Relaxed structures from a DFT study of Be on B's site next to a vacancy of B in BAs (F-43m)

They can include metastable forms and reference structures, such as a clean host or a free molecule. Learned potentials proposed many of the starting structures, and made any amorphous part.

A periodic cell (As128B126Be, net moment 2 μB), relaxed in r2SCAN:
255
Lattice="-9.5691 9.5691 9.5691 9.5691 -9.5691 9.5691 9.5691 9.5691 -9.5691" pbc="T T T"
B 4.783 4.785 -4.784
B 9.564 4.79 -4.788
B 7.159 7.17 -4.814
As 3.59 3.596 -3.578
As 8.374 3.593 -3.586
As 5.98 5.982 -3.591
As 10.765 5.988 -3.595
As 3.588 8.373 -3.589
As 8.345 8.366 -3.637
As 5.981 10.766 -3.598
As 3.591 13.154 -3.588
B 4.786 2.394 -2.388
B 9.571 2.396 -2.39
B 14.348 2.397 -2.392
B 2.391 4.79 -2.387
B 7.178 4.789 -2.39
B 11.96 4.783 -2.407
B 4.785 7.177 -2.393
B 9.533 7.207 -2.419
B 2.392 9.566 -2.389
B 7.184 9.552 -2.411
B 4.793 11.952 -2.392
B 2.396 14.348 -2.39
As 3.589 1.196 -1.195
As 8.374 1.198 -1.194
As 13.153 1.2 -1.196
As 1.195 3.591 -1.195
As 5.981 3.59 -1.193
As 10.761 3.597 -1.193
As 3.589 5.983 -1.194
As 8.374 5.987 -1.192
As 1.196 8.373 -1.194
As 5.986 8.369 -1.196
As 3.592 10.761 -1.195
As 1.198 13.154 -1.195
B 9.568 0 0.002
B 14.349 0.002 -0.002
B 2.391 2.393 -0.002
B 7.168 2.384 0.003
B 11.957 2.397 0
B 4.782 4.783 0
B 9.547 4.771 0.017
B 2.392 7.179 0
B 7.178 7.177 0.009
B -0.001 9.569 0.002
B 4.791 9.564 -0.002
B 2.395 11.959 0
B 0.004 14.354 -0.001
As 8.373 -1.198 1.197
As 1.195 1.197 1.192
As 5.977 1.19 1.193
As 10.763 1.199 1.197
As 15.543 1.201 1.191
As 3.587 3.588 1.194
As 8.357 3.575 1.197
As 13.145 3.601 1.195
As 10.71 5.947 1.241
As 1.194 5.985 1.192
As 5.975 5.975 1.203
As 8.358 8.343 1.236
As 3.59 8.372 1.196
As 5.996 10.748 1.196
As 1.198 10.765 1.197
As -1.191 13.161 1.193
As 3.595 13.15 1.195
As 1.2 15.548 1.192
B 2.393 0 2.385
B 7.174 -0.001 2.393
B 11.959 -0.001 2.391
B 16.74 0.002 2.383
B -0.003 2.397 2.383
B 4.785 2.392 2.386
B 9.565 2.39 2.397
B 14.347 2.398 2.387
B 2.392 4.792 2.384
B 7.173 4.782 2.397
B 11.941 4.772 2.412
B 0 7.179 2.391
B 4.785 7.177 2.395
B 9.546 7.156 2.429
B -2.39 9.573 2.397
B 2.394 9.567 2.39
B 7.178 9.559 2.405
B 0 11.963 2.392
B 4.793 11.955 2.388
B 2.395 14.352 2.39
B 0 16.745 2.385
As 13.157 -3.587 3.589
As 1.195 -1.196 3.577
As 5.979 -1.2 3.587
As 10.764 -1.196 3.588
As 15.538 -1.196 3.573
As -1.201 1.199 3.574
As 3.591 1.198 3.577
As 8.371 1.193 3.59
As 13.154 1.199 3.586
As 1.195 3.599 3.573
As 5.976 3.585 3.591
As 10.763 3.576 3.605
As -1.2 5.983 3.587
As 3.586 5.981 3.589
As 8.351 5.971 3.618
As -3.576 8.375 3.605
As 1.196 8.373 3.588
As 5.974 8.365 3.603
As -1.194 10.767 3.591
As 3.591 10.76 3.584
As -3.586 13.161 3.591
As 1.199 13.158 3.587
As -1.199 15.547 3.577
B 9.567 -4.78 4.792
B 2.387 -2.388 4.779
B 7.181 -2.394 4.776
B 11.96 -2.392 4.785
B -0.005 0.003 4.766
B 4.779 0.004 4.781
B 9.568 -0.002 4.786
B 14.351 -0.004 4.778
B -2.392 2.391 4.779
B 2.398 2.41 4.755
B 7.174 2.39 4.787
B 11.96 2.381 4.795
B 0.003 4.786 4.778
B 4.783 4.786 4.785
B 9.567 4.775 4.798
B -2.382 7.178 4.795
B 2.391 7.177 4.785
B 7.166 7.173 4.802
B -4.776 9.571 4.798
B 0.002 9.57 4.786
B 4.779 9.57 4.792
B -2.39 11.964 4.787
B 2.393 11.957 4.776
As 1.203 1.223 5.932
As 8.371 -5.978 5.983
As 5.985 -3.584 5.968
As 10.766 -3.584 5.985
As 3.581 -1.196 5.974
As 8.371 -1.197 5.98
As 5.976 1.194 5.983
As 10.765 1.19 5.987
As -1.198 3.587 5.971
As 3.587 3.588 5.978
As 8.369 3.582 5.989
As -3.586 5.977 5.981
As 1.196 5.98 5.98
As 5.972 5.978 5.992
As 10.766 5.977 5.984
As -5.978 8.372 5.985
As -1.19 8.373 5.987
As 3.584 8.371 5.985
As 8.372 8.372 5.986
As -3.583 10.769 5.989
As 1.196 10.767 5.98
As 5.978 10.766 5.983
As 3.583 13.152 5.968
B 2.363 0.036 7.149
B 9.568 -7.175 7.179
B 7.171 -4.779 7.177
B 4.785 -2.392 7.162
B 9.566 -2.39 7.179
B 7.173 -0.003 7.179
B 0.017 2.384 7.159
B 4.78 2.391 7.179
B 9.569 2.387 7.181
B -2.383 4.775 7.177
B 2.391 4.783 7.176
B 7.174 4.782 7.181
B -4.78 7.172 7.179
B 0.003 7.176 7.18
B 4.778 7.177 7.182
B 9.57 7.174 7.18
B -7.175 9.568 7.18
B -2.387 9.568 7.181
B 2.389 9.571 7.179
B 7.175 9.569 7.179
As 3.576 -3.576 8.326
As 1.072 -1.071 8.286
As -1.119 1.118 8.321
As 8.37 -8.371 8.372
As 5.971 -5.972 8.372
As 8.368 -3.585 8.374
As 5.972 -1.193 8.376
As 3.582 1.195 8.376
As 8.371 1.195 8.375
As -3.556 3.555 8.366
As 1.199 3.582 8.372
As 5.979 3.587 8.376
As -5.968 5.967 8.371
As -1.193 5.976 8.374
As 3.585 5.979 8.375
As 8.373 5.979 8.374
As -8.369 8.369 8.372
As -3.586 8.37 8.374
As 1.195 8.372 8.375
As 5.977 8.374 8.374
B 7.171 -7.172 9.566
B 4.766 -4.767 9.562
B 9.566 -4.781 9.567
B 7.171 -2.389 9.569
Be 2.312 -2.313 9.609
B 4.797 0.021 9.586
B -2.332 2.331 9.575
B 2.392 2.39 9.577
B 7.185 2.4 9.572
B -4.765 4.764 9.572
B 0.004 4.778 9.567
B 4.785 4.786 9.569
B -7.169 7.169 9.569
B -2.39 7.173 9.569
B 2.389 7.176 9.569
B 7.176 7.177 9.567
B -9.569 9.568 9.567
B -4.786 9.564 9.568
As 8.367 -5.975 10.76
As 5.967 -3.577 10.765
As 8.369 -1.195 10.767
As 3.622 -1.143 10.81
As 1.225 1.21 10.803
As 5.993 1.211 10.766
As -1.179 3.572 10.765
As 3.593 3.593 10.773
As -3.582 5.973 10.764
As 1.197 5.978 10.765
As 5.98 5.982 10.763
As -5.979 8.369 10.761
As 3.583 8.374 10.761
As 8.371 8.373 10.761
B 7.171 -4.779 11.957
B 4.797 -2.372 11.982
B 2.411 0.021 11.998
B 0.01 2.39 11.974
B 4.786 2.395 11.967
B -2.387 4.775 11.957
B 2.391 4.783 11.964
B 7.176 4.783 11.955
B -4.783 7.173 11.959
B 0.002 7.175 11.959
B 4.776 7.176 11.953
As 5.976 -5.976 13.152
As 3.583 -3.583 13.154
As 1.197 -1.198 13.162
As -1.192 1.191 13.163
As 3.596 1.217 13.187
As -3.584 3.583 13.155
As 1.203 3.594 13.172
As -5.98 5.979 13.153
As -1.191 5.977 13.153
B 4.783 -4.783 14.353
B 2.393 -2.393 14.36
B 0.003 -0.004 14.359
B -2.392 2.391 14.357
B 2.395 2.403 14.371
B -4.785 4.784 14.351
As 1.196 1.197 15.555

A periodic cell (As128B126Be, net moment 2 μB), relaxed in HSE06:
255
Lattice="-9.5425 9.5425 9.5425 9.5425 -9.5425 9.5425 9.5425 9.5425 -9.5425" pbc="T T T"
B 9.537 4.78 -4.772
B 7.136 7.148 -4.806
As 3.58 3.587 -3.567
As 8.351 3.583 -3.576
As 5.962 5.965 -3.583
As 10.733 5.978 -3.58
As 3.578 8.35 -3.579
As 8.318 8.34 -3.634
As 5.966 10.735 -3.588
As 3.583 13.117 -3.576
B 4.773 2.388 -2.381
B 9.544 2.39 -2.383
B 14.306 2.392 -2.385
B 2.384 4.777 -2.38
B 7.156 4.776 -2.385
B 11.925 4.772 -2.4
B 4.771 7.156 -2.388
B 9.496 7.191 -2.412
B 2.386 9.539 -2.382
B 7.164 9.518 -2.409
B 4.782 11.917 -2.385
B 2.391 14.307 -2.382
As 3.579 1.192 -1.191
As 8.351 1.195 -1.19
As 13.115 1.198 -1.192
As 1.19 3.582 -1.191
As 5.964 3.58 -1.19
As 10.731 3.589 -1.189
As 3.578 5.967 -1.191
As 8.348 5.969 -1.189
As 5.968 8.345 -1.195
As 1.192 8.351 -1.19
As 3.583 10.731 -1.191
As 1.195 13.117 -1.191
B 9.541 0.001 0.003
B 14.308 0.003 -0.002
B 2.384 2.387 -0.002
B 7.148 2.377 0.003
B 11.923 2.392 0.001
B 4.768 4.77 -0.001
B 9.519 4.758 0.016
B 2.386 7.16 0
B 7.154 7.153 0.005
B -0.001 9.543 0.003
B 4.778 9.537 -0.002
B 2.389 11.925 0.001
B 0.004 14.314 -0.001
As 8.349 -1.195 1.195
As 1.191 1.194 1.188
As 5.96 1.187 1.19
As 10.733 1.196 1.195
As 15.499 1.199 1.187
As 3.576 3.579 1.191
As 8.334 3.565 1.194
As 13.107 3.593 1.193
As 10.679 5.93 1.24
As 1.191 5.97 1.189
As 5.957 5.957 1.202
As 3.58 8.349 1.192
As 8.32 8.303 1.246
As 1.194 10.735 1.195
As 5.981 10.716 1.193
As -1.187 13.124 1.19
As 3.586 13.113 1.193
As 1.197 15.504 1.189
B 2.386 0 2.377
B 7.153 -0.001 2.387
B 11.925 0 2.385
B 16.693 0.002 2.375
B -0.003 2.392 2.375
B 4.773 2.386 2.379
B 9.538 2.384 2.391
B 14.306 2.392 2.38
B 2.385 4.78 2.376
B 7.153 4.768 2.392
B 11.908 4.759 2.407
B 9.524 7.134 2.428
B -0.001 7.159 2.385
B 4.771 7.158 2.388
B -2.384 9.546 2.391
B 2.387 9.54 2.384
B 7.156 9.536 2.403
B 0.001 11.931 2.387
B 4.781 11.922 2.381
B 2.389 14.312 2.384
B -0.001 16.698 2.377
As 13.12 -3.576 3.579
As 1.191 -1.192 3.566
As 5.96 -1.196 3.579
As 10.734 -1.193 3.579
As 15.494 -1.193 3.561
As -1.198 1.197 3.562
As 3.581 1.196 3.565
As 8.347 1.19 3.581
As 13.118 1.196 3.577
As 1.192 3.591 3.561
As 5.96 3.575 3.581
As 10.733 3.566 3.596
As -1.197 5.966 3.577
As 3.576 5.965 3.579
As 8.327 5.954 3.61
As 5.957 8.341 3.595
As -3.567 8.351 3.596
As 1.192 8.351 3.579
As -1.191 10.738 3.581
As 3.581 10.73 3.574
As -3.576 13.125 3.581
As 1.195 13.124 3.579
As -1.196 15.503 3.565
B 2.394 2.406 4.737
B 9.54 -4.766 4.779
B 14.311 -4.771 4.772
B 2.379 -2.38 4.767
B 7.16 -2.388 4.764
B 11.926 -2.385 4.772
B -0.005 0.004 4.751
B 4.762 0.005 4.771
B 9.54 -0.002 4.774
B 14.312 -0.004 4.765
B -2.385 2.385 4.764
B 7.154 2.383 4.775
B 11.927 2.375 4.783
B 0.003 4.772 4.765
B 4.77 4.773 4.772
B 9.541 4.762 4.786
B -2.376 7.157 4.783
B 2.384 7.158 4.772
B 7.146 7.153 4.791
B -4.762 9.543 4.786
B 0.002 9.544 4.774
B 4.765 9.544 4.779
B -2.384 11.931 4.774
B 2.387 11.925 4.764
As 1.202 1.224 5.908
As 8.346 -5.961 5.969
As 5.966 -3.572 5.953
As 10.735 -3.574 5.969
As 3.564 -1.191 5.963
As 8.346 -1.194 5.964
As 5.959 1.191 5.967
As 10.735 1.186 5.971
As -1.193 3.576 5.955
As 3.577 3.58 5.96
As 8.345 3.572 5.973
As -3.575 5.959 5.966
As 1.192 5.964 5.964
As 5.955 5.962 5.976
As 10.737 5.96 5.97
As -5.961 8.347 5.97
As -1.187 8.349 5.971
As 3.573 8.349 5.969
As 8.348 8.349 5.972
As -3.573 10.739 5.973
As 1.193 10.738 5.964
As 5.96 10.738 5.968
As 3.571 13.118 5.953
B 4.769 -2.383 7.143
B 2.351 0.046 7.13
B 0.024 2.378 7.133
B 9.54 -7.154 7.16
B 7.149 -4.765 7.158
B 9.539 -2.382 7.16
B 7.151 -0.003 7.159
B 4.766 2.386 7.158
B 9.543 2.38 7.162
B -2.375 4.76 7.158
B 2.386 4.77 7.155
B 7.154 4.769 7.162
B -4.765 7.151 7.16
B 0.003 7.156 7.16
B 4.765 7.157 7.162
B 9.543 7.154 7.161
B -7.155 9.541 7.161
B -2.381 9.542 7.162
B 2.382 9.545 7.16
B 7.154 9.544 7.16
As 8.346 -8.347 8.35
As 3.557 -3.557 8.305
As 1.031 -1.032 8.269
As -1.098 1.097 8.286
As -3.538 3.537 8.344
As 1.197 3.574 8.348
As -5.948 5.948 8.349
As -8.345 8.344 8.35
As 5.951 -5.952 8.35
As 8.344 -3.573 8.351
As 5.953 -1.189 8.354
As 3.573 1.194 8.353
As 8.347 1.191 8.352
As 5.962 3.577 8.353
As -1.189 5.959 8.351
As 3.575 5.963 8.352
As 8.349 5.962 8.351
As -3.575 8.347 8.351
As 1.191 8.35 8.352
As 5.96 8.351 8.351
B 7.149 -7.15 9.539
B 9.539 -4.766 9.54
B 4.748 -4.749 9.535
B 7.15 -2.381 9.543
B 2.389 2.388 9.547
B 7.165 2.393 9.545
B -4.747 4.746 9.546
B 0.004 4.764 9.54
B 4.772 4.774 9.542
B -7.148 7.147 9.542
B -2.383 7.153 9.543
B 2.382 7.156 9.542
B 7.155 7.158 9.54
B -4.772 9.538 9.542
Be 2.294 -2.294 9.585
B 4.784 0.023 9.559
B -2.313 2.313 9.552
As 8.343 -5.957 10.73
As 5.949 -3.566 10.735
As 8.345 -1.191 10.737
As 5.976 1.208 10.736
As -1.174 3.561 10.736
As 3.585 3.585 10.744
As -3.571 5.956 10.735
As 1.193 5.961 10.735
As 5.963 5.965 10.733
As -5.962 8.345 10.732
As 3.572 8.351 10.731
As 8.348 8.35 10.73
As 3.612 -1.137 10.782
As 1.238 1.222 10.788
B 7.15 -4.765 11.923
B 4.782 -2.366 11.949
B 0.006 2.385 11.945
B 4.774 2.389 11.934
B -2.38 4.76 11.924
B 2.384 4.771 11.931
B 7.156 4.769 11.921
B -4.77 7.153 11.926
B 0.001 7.155 11.926
B 4.762 7.156 11.918
B 2.407 0.018 11.97
As 5.959 -5.96 13.116
As 3.573 -3.574 13.119
As 1.194 -1.195 13.13
As -1.189 1.189 13.131
As -3.575 3.574 13.12
As 1.201 3.585 13.138
As -5.964 5.964 13.119
As -1.189 5.96 13.117
As 3.588 1.215 13.153
B 4.769 -4.77 14.314
B 2.386 -2.387 14.322
B 0.003 -0.003 14.323
B -2.386 2.385 14.319
B 2.389 2.396 14.333
B -4.772 4.772 14.311
As 1.193 1.194 15.514
B 0 -0.001 19.082

A periodic cell (As128B126Be), relaxed in HSE06:
255
Lattice="-9.5425 9.5425 9.5425 9.5425 -9.5425 9.5425 9.5425 9.5425 -9.5425" pbc="T T T"
B 9.538 4.779 -4.778
B 7.132 7.146 -4.816
As 8.315 8.338 -3.651
As 3.581 3.589 -3.562
As 8.352 3.587 -3.577
As 5.964 5.967 -3.585
As 10.732 5.979 -3.59
As 3.58 8.351 -3.58
As 5.965 10.735 -3.599
As 3.585 13.116 -3.576
B 4.776 2.392 -2.378
B 9.544 2.393 -2.383
B 14.302 2.395 -2.382
B 2.387 4.781 -2.377
B 7.16 4.783 -2.384
B 11.923 4.776 -2.404
B 4.777 7.16 -2.388
B 9.501 7.194 -2.434
B 2.388 9.54 -2.383
B 7.162 9.522 -2.432
B 4.784 11.915 -2.388
B 2.393 14.304 -2.378
As 3.583 1.195 -1.189
As 8.352 1.197 -1.19
As 13.112 1.2 -1.19
As 1.192 3.586 -1.189
As 5.97 3.586 -1.189
As 10.73 3.594 -1.19
As 3.584 5.973 -1.19
As 8.36 5.982 -1.193
As 1.193 8.353 -1.19
As 5.979 8.355 -1.199
As 3.586 10.731 -1.192
As 1.196 13.114 -1.189
B 9.541 0.001 0.003
B 14.304 0.003 -0.002
B 2.39 2.393 -0.002
B 7.151 2.381 0.003
B 11.92 2.395 0.001
B 4.782 4.785 -0.002
B 9.521 4.766 0.017
B 2.388 7.163 0
B 7.189 7.189 -0.001
B -0.002 9.544 0.003
B 4.783 9.539 -0.002
B 2.391 11.923 0.001
B 0.003 14.311 0
As 8.35 -1.195 1.194
As 1.194 1.197 1.186
As 5.964 1.189 1.189
As 10.731 1.198 1.194
As 15.496 1.201 1.186
As 3.585 3.589 1.191
As 8.337 3.571 1.194
As 13.104 3.598 1.192
As 10.679 5.94 1.242
As 1.192 5.974 1.187
As 5.979 5.98 1.205
As 3.584 8.352 1.192
As 1.195 10.734 1.194
As 5.988 10.713 1.195
As -1.19 13.121 1.189
As 3.59 13.11 1.192
As 1.198 15.501 1.188
As 8.352 8.338 1.291
B 2.388 0.001 2.373
B 7.155 -0.001 2.386
B 11.922 0.001 2.384
B 16.69 0.003 2.37
B -0.003 2.395 2.37
B 4.777 2.39 2.376
B 9.537 2.386 2.392
B 14.303 2.395 2.378
B 2.388 4.785 2.373
B 7.16 4.775 2.394
B 11.905 4.765 2.407
B 9.53 7.137 2.446
B -0.002 7.162 2.384
B 4.777 7.165 2.391
B -2.387 9.547 2.392
B 2.389 9.541 2.384
B 7.156 9.542 2.422
B 0 11.929 2.386
B 4.786 11.92 2.382
B 2.391 14.31 2.381
B -0.002 16.696 2.373
As 13.117 -3.579 3.579
As 1.192 -1.192 3.559
As 5.962 -1.196 3.576
As 10.733 -1.193 3.579
As 15.49 -1.194 3.554
As -1.199 1.198 3.555
As 3.584 1.198 3.56
As 8.346 1.191 3.581
As 13.115 1.197 3.574
As 1.193 3.595 3.554
As 5.962 3.579 3.581
As 10.733 3.569 3.597
As -1.197 5.969 3.574
As 3.578 5.968 3.579
As 8.328 5.955 3.622
As 5.956 8.343 3.608
As -3.569 8.351 3.597
As 1.192 8.351 3.579
As -1.192 10.738 3.581
As 3.583 10.731 3.575
As -3.58 13.123 3.581
As 1.195 13.122 3.576
As -1.198 15.5 3.56
B -0.006 0.005 4.738
B 2.396 2.41 4.726
B 9.538 -4.764 4.786
B 14.31 -4.771 4.772
B 2.38 -2.381 4.758
B 7.159 -2.388 4.763
B 11.926 -2.385 4.772
B 4.763 0.004 4.764
B 9.54 -0.002 4.774
B 14.309 -0.003 4.758
B -2.388 2.387 4.755
B 7.153 2.384 4.775
B 11.927 2.376 4.782
B 0.002 4.775 4.758
B 4.77 4.774 4.772
B 9.542 4.761 4.792
B -2.377 7.158 4.782
B 2.384 7.158 4.772
B 7.145 7.153 4.799
B -4.762 9.542 4.792
B 0.001 9.544 4.774
B 4.764 9.546 4.786
B -2.385 11.932 4.775
B 2.387 11.925 4.763
As 1.204 1.226 5.892
As -1.194 3.577 5.944
As 8.344 -5.956 5.977
As 5.964 -3.57 5.954
As 10.735 -3.571 5.972
As 3.563 -1.19 5.953
As 8.345 -1.193 5.964
As 5.955 1.19 5.966
As 10.735 1.187 5.971
As 3.575 3.578 5.957
As 8.344 3.571 5.976
As -3.574 5.957 5.967
As 1.19 5.961 5.963
As 5.953 5.961 5.981
As 10.738 5.957 5.978
As -5.957 8.346 5.978
As -1.187 8.349 5.971
As 3.57 8.349 5.972
As 8.347 8.349 5.981
As -3.571 10.74 5.976
As 1.192 10.739 5.964
As 5.956 10.74 5.977
As 3.569 13.121 5.954
B 4.766 -2.382 7.139
B 2.349 0.041 7.108
B 0.02 2.379 7.111
B 9.54 -7.152 7.165
B 7.146 -4.76 7.161
B 9.538 -2.38 7.161
B 7.149 -0.003 7.159
B 4.759 2.382 7.158
B 9.542 2.379 7.164
B -2.373 4.757 7.154
B 2.381 4.764 7.155
B 7.15 4.766 7.165
B -4.762 7.149 7.164
B 0.002 7.154 7.16
B 4.761 7.155 7.165
B 9.543 7.152 7.166
B -7.153 9.542 7.166
B -2.379 9.542 7.164
B 2.379 9.546 7.161
B 7.151 9.544 7.165
As 0.999 -0.999 8.247
As 3.546 -3.547 8.305
As -1.075 1.074 8.257
As 3.56 1.182 8.349
As -3.527 3.526 8.342
As 1.187 3.563 8.344
As 8.344 -8.345 8.353
As 5.946 -5.946 8.352
As 8.342 -3.57 8.352
As 5.948 -1.188 8.352
As 8.345 1.19 8.352
As 5.956 3.572 8.353
As -5.944 5.943 8.351
As -1.189 5.956 8.35
As 3.568 5.958 8.353
As 8.347 5.959 8.354
As -8.344 8.343 8.353
As -3.572 8.346 8.353
As 1.189 8.349 8.353
As 5.956 8.35 8.354
B 7.146 -7.147 9.539
B 9.538 -4.762 9.541
B 4.741 -4.741 9.533
B 7.147 -2.378 9.543
B -2.297 2.296 9.547
B 2.353 2.352 9.541
B 7.161 2.391 9.546
B -4.74 4.739 9.545
B 0.003 4.758 9.54
B 4.757 4.76 9.541
B -7.145 7.144 9.542
B -2.381 7.15 9.543
B 2.378 7.153 9.542
B 7.149 7.152 9.54
B -4.769 9.538 9.542
Be 2.274 -2.275 9.573
B 4.776 0.021 9.559
As 8.341 -5.954 10.728
As 5.944 -3.562 10.734
As 8.344 -1.189 10.737
As 5.971 1.205 10.736
As -1.171 3.554 10.738
As 3.562 3.563 10.748
As -3.568 5.952 10.734
As 1.19 5.958 10.735
As 5.953 5.956 10.733
As -5.96 8.344 10.73
As 8.344 8.348 10.729
As 3.568 8.35 10.73
As 3.602 -1.137 10.785
As 1.203 1.19 10.834
B 7.146 -4.761 11.92
B 4.777 -2.364 11.95
B 4.767 2.382 11.936
B -2.378 4.756 11.924
B 2.377 4.765 11.933
B 7.152 4.765 11.919
B -4.768 7.151 11.924
B 0.001 7.153 11.927
B 4.756 7.154 11.915
B 2.405 0.012 11.988
B 0 2.385 11.965
As 5.957 -5.957 13.112
As 3.573 -3.573 13.123
As -3.575 3.574 13.122
As -5.963 5.962 13.115
As -1.189 5.959 13.117
As 1.199 -1.2 13.154
As -1.196 1.196 13.154
As 3.587 1.214 13.165
As 1.199 3.586 13.15
B 4.769 -4.77 14.314
B 2.391 -2.392 14.336
B 0.002 -0.002 14.335
B -2.391 2.39 14.332
B 2.388 2.397 14.342
B -4.773 4.772 14.311
As 1.193 1.195 15.523
B 0 0 19.083
